orthorhombic CoNiB2 [Amm2, orthorhombic]; PET-OMat-S (machine-learned potential) (remark: without LO-TO splitting); highest phonon wavenumber at q = 0 (without LO–TO splitting) 724 cm^-1
cubic PdTl2Br6 [Fm-3m, cubic]; BLYP (remark: without LO-TO splitting); highest phonon wavenumber at q = 0 (without LO–TO splitting) 223 cm^-1
Ba2SrIn [P4mm]; PET-OMAD-S (machine-learned potential) (remark: without LO-TO splitting); highest phonon wavenumber at q = 0 (without LO–TO splitting) 96 cm^-1
AgCoIn2Bi2 [F222]; hybrid DFT (HSE06) (remark: doubtful: it relaxed to a cell whose proportions differ from the given one's by over 8%; without LO-TO splitting); highest phonon wavenumber at q = 0 (without LO–TO splitting) 158 cm^-1
hexagonal MnGa2Al6 [P-62m, hexagonal]; DFT (PBEsol) (remark: without LO-TO splitting); highest phonon wavenumber at q = 0 (without LO–TO splitting) 329 cm^-1
rhombohedral Au2In2SnSb [R3m, rhombohedral]; DFT (PBEsol) (remark: without LO-TO splitting); highest phonon wavenumber at q = 0 (without LO–TO splitting) 131 cm^-1
ZrSnS2Se2 [Pm]; r2SCAN+rVV10 (remark: without LO-TO splitting); highest phonon wavenumber at q = 0 (without LO–TO splitting) 324 cm^-1
GeSe2 [Pa-3]; hybrid DFT (HSE06) (remark: without LO-TO splitting); highest phonon wavenumber at q = 0 (without LO–TO splitting) 273 cm^-1